formula, space group, functional, volume [Å³/atom]
ScAgTe2, P-3m1, vdW-DF2, 30